Calculated properties

| Crystal | Functional | Remark | Adsorption energy (negative if bound) [eV] | Formation energy (against Al(s), CH4(g), NH3(g) and H2(g)) [eV] |
|---|---|---|---|---|
| Al(N(CH3)2)2(EtCp) adsorbed on Al-terminated NiAl(100) | RPBE//rev-vdW-DF2 | the same calculation in rev-vdW-DF2 missed its lab check; an adsorbate's ring lies on the surface, and has nearly left its metal; some starts fell apart, so it may be short-lived | -1.73 | 10.75 |